Computed values

NbSn₃S₈ [P2/m]; r2SCAN meta-GGA (remark: doubtful: it includes the strain energy of another functional's geometry); enthalpy of formation -0.64 eV per atom
HfNAt [Pmmn], sheet, 1 layer; rev-vdW-DF2 (remark: doubtful: it includes the strain energy of another functional's geometry); enthalpy of formation -1.58 eV per atom
AgPbI₃ [Cmc2₁]; r²SCAN+D3(BJ); enthalpy of formation -0.75 eV per atom
Ti₃Zn₂Ga [P4/mmm]; r2SCAN meta-GGA; enthalpy of formation -0.33 eV per atom
NbV₃S₁₂ [P1]; vdW-DF2 (remark: doubtful: it includes the strain energy of another functional's geometry); enthalpy of formation -0.75 eV per atom
Li₂YO₆I [R3̄]; SevenNet-l3i5 (machine-learned potential); enthalpy of formation -1.77 eV per atom
Sc₆BiSe₃ [P2₁/m]; PET-OMat-S (machine-learned potential); enthalpy of formation -1.05 eV per atom
KHgSe [C2/m]; DFT-LDA (remark: doubtful: it includes the strain energy of another functional's geometry); enthalpy of formation -0.71 eV per atom
Na₂CdSiSe₄ [I4̄2m]; DFT (PBEsol); enthalpy of formation -0.77 eV per atom
PtSnNb₂S₈ [Pm], nanosheet, 1-layer; optB88-vdW (remark: doubtful: it includes the strain energy of another functional's geometry); enthalpy of formation -0.71 eV per atom
Hf₄V₃Fe₃W₂ [R3̄m]; MACE-MPA-0 (machine-learned potential); enthalpy of formation -0.14 eV per atom
Hf₃Pt₂NiAl₃ [P6̄2m]; MACE-MPA-0 (machine-learned potential); enthalpy of formation -0.92 eV per atom
PdCo₂Ge₂ [P4/mbm]; r2SCAN meta-GGA; enthalpy of formation -0.09 eV per atom
Mg₃Zn₃S₄Se₂ [P3m1]; DFT-LDA; enthalpy of formation -1.09 eV per atom
IrPd2Te6 [P-31m]; vdW-DF2 (remark: doubtful: it includes the strain energy of another functional's geometry); enthalpy of formation -0.13 eV per atom
Ag₃Hg₂In₃Te₄Se₄ [P2]; rMS-RPBEl (remark: doubtful: it includes the strain energy of another functional's geometry); enthalpy of formation -0.27 eV per atom